InTi4N2S in No. 187 was studied in r²SCAN, where its superconducting gap equals 0.13 meV, its London penetration depth equals 65 nm, its coherence length equals 420 nm, its Sommerfeld coefficient with phonon enhancement equals 14 mJ/(K² mol of formula units), its states of both spins at Fermi level equals 0.51 per eV per atom and its plasma energy equals 3.6 eV.

Within r²SCAN, Y3AuO6 in No. 2 is found to have a vibrational free energy (50 K) of 60 meV/atom, a vibrational free energy (100 K) of 59 meV/atom, a vibrational free energy (200 K) of 49 meV/atom, a vibrational free energy (298 K) of 31 meV/atom, a vibrational free energy (600 K) of -60 meV/atom and a vibrational free energy (1000 K) of -237 meV/atom.

Within HSE06 + spin-orbit coupling, ordered In0.5Ga0.5N in No. 122 is found to have a undoped conductivity over relaxation time (a, 900 K) of 0.00070 ×10¹⁸ per Ω m s and a undoped conductivity over relaxation time (c, 900 K) of 0.00071 ×10¹⁸ per Ω m s.

Within r2SCAN+rVV10, Rb2S5 in No. 19 is found to have a mean on site force constant (Rb) of 31 N/m and a mean on site force constant (S) of 134 N/m.